First-principles data

* Mg$_{2}$KInS$_{4}$ (I$\bar{4}$2m), keeping the Mg$_{2}$AgInS$_{4}$ lattice: r2SCAN+D4 static dielectric constant 6.0